r²SCAN predicts that orthorhombic Cs₂AuIF₈ (Immm) has a bulk modulus B0 of 22 GPa.

r²SCAN predicts that Zn3InGaO6 (Cm) has a bulk modulus B0 of 163 GPa.

r2SCAN+rVV10 gives RbAuTe (P63/mmc) a bulk modulus B0 of 34 GPa.

r2SCAN+U gives cubic Sr₄Ti₃NbO₁₂ (Im3̄m) a bulk modulus B0 of 187 GPa.

r²SCAN predicts that orthorhombic Y₂NiIrZn (Imm2) has a bulk modulus B0 of 111 GPa.

r²SCAN gives orthorhombic lithium superoxide a bulk modulus B0 of 54 GPa.

r²SCAN predicts that trigonal RbLiCrO₄ (P31c) has a bulk modulus B0 of 33 GPa.

r²SCAN gives orthorhombic Ca₂Pt₃Al₉ (Cmcm) a bulk modulus B0 of 117 GPa.

r²SCAN gives monoclinic Rh₂CuAl₈ (C2/m) a bulk modulus B0 of 130 GPa.

r²SCAN predicts that tetragonal Sc₃RhIr₂ (P4/mmm) has a bulk modulus B0 of 170 GPa.

r²SCAN predicts that monoclinic Ba(SCN)Cl (P2₁/m) has a bulk modulus B0 of 30 GPa.

r²SCAN predicts that hexagonal BaPd₅ (P6/mmm) has a bulk modulus B0 of 112 GPa.

r²SCAN predicts that orthorhombic CaNiPdAl₅ (Imm2) has a bulk modulus B0 of 89 GPa.

r²SCAN gives triclinic Ba₇Rh₂Ag₂ (P1̄) a bulk modulus B0 of 18 GPa.

r²SCAN gives monoclinic Ba₃PdIn₃ (C2/m) a bulk modulus B0 of 27 GPa.

r2SCAN+U gives Fe2V4O13 (P21/c) a bulk modulus B0 of 40 GPa.

r²SCAN gives monoclinic Na₂Ca₃B₅O₈(SO₄)₂(OH)₂Cl (C2/c) a bulk modulus B0 of 57 GPa.

r²SCAN gives monoclinic HfF₄ (hafnium tetrafluoride) (C2/c) a bulk modulus B0 of 149 GPa.

r2SCAN+rVV10 predicts that cubic Ba₆ZrS₈ (Fm3̄m) has a bulk modulus B0 of 45 GPa.

r2SCAN+rVV10 gives trigonal InSb₂Se₃ (P3̄m1) a bulk modulus B0 of 32 GPa.

r²SCAN gives triclinic Mg₄ZrN₄ (P1̄) a bulk modulus B0 of 113 GPa.

r²SCAN gives orthorhombic Zr₃CoN (Cmcm) a bulk modulus B0 of 159 GPa.

r2SCAN+rVV10 predicts that monoclinic C₁₆H₃₂N₂O₉ (C2) has a bulk modulus B0 of 23 GPa.

r²SCAN predicts that monoclinic Sr₃Cu₃(PO₄)₄ (P2₁/c) has a bulk modulus B0 of 72 GPa.

r2SCAN+rVV10 gives monoclinic BaLa₂Ge₂S₈ (Cc) a bulk modulus B0 of 42 GPa.

r²SCAN predicts that orthorhombic Na₂ZnS₂ (Ibam) has a bulk modulus B0 of 36 GPa.

r2SCAN+rVV10 gives BaIn2As2 (R-3m) a bulk modulus B0 of 50 GPa.

r2SCAN+rVV10 gives monoclinic C₈H₁₂N₂O₄S₂Zn (P2₁) a bulk modulus B0 of 20 GPa.

r²SCAN gives Ca6GeO8 (Fm-3m) a bulk modulus B0 of 116 GPa.

r²SCAN predicts that trigonal SrPtF₆ (P3̄1c) has a bulk modulus B0 of 18 GPa.

r²SCAN predicts that rhombohedral K₃MnO₃Se (R3c) has a bulk modulus B0 of 28 GPa.

r²SCAN gives cubic Au₇Ga (Fm3̄m) a bulk modulus B0 of 146 GPa.